compound & system & theory & remark & result \\
\hline
amorphous SiO2 with 4.1 OH per nm², carrying the product of O-H* + Ru(dmpd)2 → O-Ru(dmpd)* + Hdmpd & H2 adsorbed, surface cell area 1.45 nm² & transition-state theory on optB88-vdW//r²SCAN+rVV10 & not checked against measurements; one patch of a glass that a learned potential made; the precursor's own reaction is doubtful; the slab has a lower form & Arrhenius activation energy of molecular desorption (250 °C) 0.39 eV; log10 of the rate constant of molecular desorption in s⁻¹ (150 °C) 10.8; log10 of the rate constant of molecular desorption in s⁻¹ (250 °C) 11.7; log10 of the rate constant of molecular desorption in s⁻¹ (350 °C) 12.3; log10 of the rate constant of molecular desorption in s⁻¹ (450 °C) 12.8 \\
a-Si$_3$N$_4$ with 4.3 NH$_2$/nm² and 4.3 NH/nm² & MoO2Cl2 adsorbed on a full inhibitor layer of trichloro(propyl)silane (bound by Si(nPr)Cl3 + H* → SiC3H7Cl2* + HCl; 2.6 per nm²), less one molecule per cell,, surface cell area 1.16 nm² & transition-state theory on r²SCAN+rVV10 & not checked against measurements; one patch of a glass that a learned potential made; the slab has a lower form; with estimated vibrations & Arrhenius activation energy of molecular desorption (400 °C) 0.47 eV; log10 of the prefactor of molecular desorption in s⁻¹ (400 °C) 16.4; log10 of the rate constant of molecular desorption in s⁻¹ (250 °C) 11.8; log10 of the rate constant of molecular desorption in s⁻¹ (400 °C) 12.9 \\
bare Ru(0001) & bis(ethylcyclopentadienyl)ruthenium adsorbed on a full inhibitor layer of ethanol (bound by EtOH → C2H5O* + ½ H2; 5.7 per nm²), less one molecule per cell,, 1.57 nm² cell & transition-state theory on optB88-vdW//r²SCAN+rVV10 & not checked against measurements; with estimated vibrations & Arrhenius activation energy of molecular desorption (250 °C) 0.76 eV; log10 of the rate constant of molecular desorption in s⁻¹ (150 °C) 9.1; log10 of the rate constant of molecular desorption in s⁻¹ (250 °C) 10.9; log10 of the rate constant of molecular desorption in s⁻¹ (350 °C) 12.1 \\